DFT results

transition-state theory on rev-vdW-DF2//r2SCAN+rVV10 (no better than guessing on published processes) gives the initial uptake of Mo(C6H6)2 with no inhibitor on clean ruthenium (0001) versus OH-terminated amorphous SiO2 (4.1 OH/nm²) (precursor partial pressure 10 Pa) (remark: this method missed its lab check on sticking probabilities; first steps on ideal surfaces, not a film's selectivity; one patch of a glass that a learned potential made; the limits are for a further step that takes 1 s or no time; the slab has a lower form; this approach missed its lab check on selectivity; uptake on Ru(0001) may be too high; uptake on SiO2 may be too low) a minimum log10 ratio of the uptake rate on Ru(0001) to that on SiO2 at 150 °C of 4.5, a minimum log10 ratio of the uptake rate on Ru(0001) to that on SiO2 at 250 °C of 4.5, a minimum log10 ratio of the uptake rate on Ru(0001) to that on SiO2 at 350 °C of 4.4, an upper estimate of log10 of the uptake rate on Ru(0001) relative to SiO2 at 150 °C of 7.9, an upper estimate of log10 of the uptake rate on Ru(0001) relative to SiO2 at 250 °C of 9.8 and an upper estimate of log10 of the uptake rate on Ru(0001) relative to SiO2 at 350 °C of 11.1.